DFT results

Calculations on H inserted interstitially at a Σ3 symmetric tilt grain boundary in BCC Mo (boundary plane (111), tilt axis [1-10]) (H at one atom per 0.17 nm² of GB, loading along the GB normal at 0 K, no Poisson relaxation, 30-site bicrystal cell, narrowest dimension 4.5 Å, GB separation 14 Å, strain from clean bicrystal length L$_0$, σ > 0 in tension) with DFT-r2SCAN yield a normal stress (at 0% strain) of -2.7 GPa, a normal stress (at 3% strain) of 7.7 GPa, a normal stress (at 6% strain) of 16.1 GPa, a normal stress (at 9% strain) of 22.4 GPa, a normal stress (at 12% strain) of 27.3 GPa and a normal stress (at 15% strain) of 31.3 GPa.
Calculations on the Σ3 (111)[1-10] symmetric tilt grain boundary in CsCl-type NiAl (pulled along its normal at 0 K with the lateral lattice held, 32-site bicrystal 4.0 Å across at its narrowest with boundaries 14 Å apart, 450 eV cutoff, strain counted from the clean bicrystal's length, tension positive) with DFT-r2SCAN (remark: not fully relaxed) yield a normal stress (at 18% strain) of 16.0 GPa.
With DFT-r2SCAN, we obtain for substitutional Sb at the Σ5(210)[001] symmetric tilt grain boundary in fcc Cu (Sb at one atom per 0.14 nm² of GB, loading along the GB normal at 0 K, no Poisson relaxation, 30-site bicrystal cell, narrowest dimension 3.6 Å, GB separation 12 Å, strain from clean bicrystal length L$_0$, σ > 0 in tension) a normal stress (at 0% strain) of -11.4 GPa, a normal stress (at 3% strain) of -4.2 GPa, a normal stress (at 6% strain) of 1.8 GPa, a normal stress (at 9% strain) of 6.4 GPa, a normal stress (at 12% strain) of 9.4 GPa and a normal stress (at 15% strain) of 11.7 GPa.
With DFT-PBEsol, we obtain for interstitial O at the Σ9 (114)[1-10] symmetric tilt grain boundary in bcc W (one O atom per 0.21 nm² of boundary, pulled along its normal at 0 K with the lateral lattice held, 34-site bicrystal 4.5 Å across at its narrowest with boundaries 13 Å apart, strain counted from the clean bicrystal's length, tension positive) a normal stress (at 0% strain) of -6.9 GPa, a normal stress (at 3% strain) of 7.0 GPa, a normal stress (at 6% strain) of 18.0 GPa, a normal stress (at 9% strain) of 23.0 GPa, a normal stress (at 12% strain) of 27.3 GPa and a normal stress (at 15% strain) of 29.5 GPa.
With RPBE, we obtain for the Σ5 (210)[001] symmetric tilt grain boundary in fcc Al (pulled along its normal at 0 K with the lateral lattice held, 32-site bicrystal 4.0 Å across at its narrowest with boundaries 15 Å apart, 450 eV cutoff, strain counted from the clean bicrystal's length, tension positive) a normal stress (at 18% strain) of 8.8 GPa, a normal stress (at 21% strain) of 9.1 GPa, a normal stress (at 22.5% strain) of 9.4 GPa and a normal stress (at 23.25% strain) of 9.5 GPa.